Calculated properties

Calculations on RuCo2IrRh2Al6 in Pmm2 (Pmm2 order with 50% unlike pairs) with HSE06 (remark: doubtful: it includes the strain energy of another functional's geometry) yield a total energy minus that of the Pmm2 configuration in which 33% of pairs are unlike of -4.375 meV/atom.